Simulation summary

Compound; Space group; Case; Method; Remark; Result
pristine W(110); -; C atom (bonded to 3 C and Ru, and to W of the surface) of intact adsorbed (2,4-dimethylpentadienyl)(ethylcyclopentadienyl)ruthenium, surface coverage 0.88 nm⁻²; r2SCAN on r2SCAN+rVV10 geometries; partly dissociated, with a bond stretched by over 18%; "initial-state Bader charge of C (no core hole) -0.16 e; Bader charge on C in the core-hole state, including the charge of the hole -1.10 e; extra electrons in the adsorbate's Bader volumes with the core hole relative to the ground state (overestimate of charge transfer) 0.81"
amorphous In-Zn-O with In:Zn = 2:1; -; metal atom (of those within 4 Å) whose 1s level changes most at an O vacancy (charge +2); r2SCAN ΔSCF; "not checked against measurements; a learned potential made the glass; without the cell's charged background, about 0.2 eV higher per unit of positive charge; some sites include a lasting rearrangement of the glass"; "ΔEB(Zn 2p) relative to the Zn average in the defect-free film (mean of 11 sites where the atom is Zn) 0.31 eV; minimum Zn 2p core-level shift (CLS) across 11 Zn sites, referenced to the mean Zn binding energy in the defect-free film -0.20 eV; maximum ΔEB(Zn 2p) over 11 Zn-occupied sites, referenced to the mean for Zn in the defect-free film 0.72 eV; average Zn 2p binding energy shift of the 5 Zn atoms coordinated by 3 O, with respect to the Zn average in the defect-free film 0.59 eV; average Zn 2p binding energy shift of the 5 Zn atoms coordinated by 4 O, with respect to the Zn average in the defect-free film 0.12 eV"
borophosphosilicate glass with three B and two P to 14 Si (modelled as Si28B6P4O75); -; reaction B-O + CH3OH → B-OCH3 + H-O of one molecule with one B-O bond, at one 1.36 Å bond picked as typical, with the attacked B bonded to 3 O, and the leaving O to 1 B and 1 Si at an angle of 124° to the bond; r2SCAN+rVV10; "barely checked against measurements; the glass is a bond-switching model; probably about 0.2 eV too low, to judge by coupled cluster on molecules"; "energy of the transition state with respect to the separated reactants (free molecule and glass) 1.23 eV; E_act with respect to the molecule's most favorable state next to the bond 1.90 eV"
Al_Zn-doped Zn2SnO4 (P4122) at 3.12% Zn-site occupancy, 7.7×10²⁰ cm⁻³; -; ordered neutral dopants, site CN = 6 (O neighbors), undoped-host lattice (r2SCAN), w/o SOC; TASK on r2SCAN geometries; the same calculation in HSE06 missed its lab check; "Burstein–Moss shift ΔEBM (undoped host, rigid bands, same electron concentration) 0.881 eV; electron effective mass from the plasma frequency (undoped host, rigid bands, same n) 0.416 m0; rigid-band unscreened plasma energy of the pristine host at equal electron density 1.60 eV"
amorphous In-Ga-Zn oxide (In:Ga:Zn = 5:1:3); -; Zn atom (bonded to 4 O at 1.91 to 2.02 Å), defect-free, quenched sample 5; HSE06 on r2SCAN geometries; "such values missed their lab check; a learned potential made the glass"; ⁶⁷Zn quadrupole coupling C_Q (eQV_zz/h) 10.4 MHz
surface reaction SiH2Cl2* → SiHCl2* + H* over PtSi(011), Si-terminated, axes b < a < c, with a preadsorbed Si density of 15.8 per nm²; -; periodic surface cell of 1.58 square nanometres; rev-vdW-DF2; the search may have missed a lower arrangement of the layer; "dTS(Si-H), breaking bond 1.64 Å; ν‡ (magnitude of the imaginary frequency, fixed slab) 54 cm⁻¹; transition-state net Bader charge of the adsorbate -0.34 e; ΔE_ZPE‡ for the forward reaction -0.07 eV"
diamond (C); -; point defect Se_C, spin magnetic moments of 1 and 0 μB in charge states +1 and 0, respectively; DD-r2SCAN; such values missed their lab check; "Eem for electron capture at q = +1 (vertical, if radiative) 1.10 eV; E_opt (vertical), electron photoionization to the conduction band from charge 0 1.92 eV; Eem^vert (h⁺ capture, initial q = 0) 3.67 eV; E_opt (vertical), hole photoionization to the valence band from charge +1 4.48 eV"
cubic Y2O3; Ia-3; vanadium (V, which isn't a vacancy) on Y's site, on the Y site with 6 O neighbours at a mean 2.28 Å, net spin 0 μB at charge +2 and 1 μB at charge +1; hybrid DFT (HSE06); "the host also self-traps holes; such energies were too low in their lab check"; "Eem^vert (h⁺ capture, initial q = +1) 0.70 eV; E_opt (vertical), hole photoionization to the valence band from charge +2 3.42 eV"